Crystal & Space group & Case & Functional & Remark & Result & experiment \\
\hline
TaTlK$_{2}$Se$_{4}$ & #121 & -1.2% biaxial strain in the (001) plane & PBEsol & - & energy relative to the unstrained cell 1.174 meV/atom; mean in-plane stress, positive in tension -0.524 GPa & - \\
IrCoGe$_{2}$ & #31 & - & PET-OMat-S (machine-learned potential) & - & bulk modulus 158 GPa & - \\
TlBaSe$_{6}$I & #187 & - & SevenNet-0 (machine-learned potential) & - & volume 35.7 Å³ per atom & - \\
BaPO$_{3}$ & #225 & - & SCAN & - & computed smallest direct gap 2.331 eV & - \\
BaPt3Si2 & P6/mmm & - & HSE06 & - & computed band gap 0.00 eV & - \\
MoZrS$_{3}$Te & #156 & - & HSE06 & - & computed band gap 0.00 eV & - \\
zinc-blende MgSe & F-43m & -1.2% biaxial strain in the (111) plane & LDA & - & computed band gap 2.41 eV & unstrained MgSe (zincblende, F-43m): band gap = 4.0 eV \\
FeRh2In & Fm-3m & - & PBEsol & - & density of states within about 0.2 eV of the Fermi level 1.094 states/eV per atom; mean Fermi velocity 1.795 10⁵ m/s; spin polarisation near the Fermi level -83.15 %; largest spin moment on one atom 3.272 μB & - \\
MgCd$_{3}$Se$_{4}$ & #121 & - & r2SCAN0 & - & computed band gap 2.97 eV & - \\
CoPtNi2 & F222 & - & HISS & doubtful: the cell isn't fully relaxed & volume 13.2 Å³ per atom & - \\
YNi2SiP & I4mm & - & TM & - & density of states within about 0.2 eV of the Fermi level 0.424 states/eV per atom & - \\
NaAgS & F-43m & - & PBEsol+D3(BJ) & - & computed band gap 0.27 eV & - \\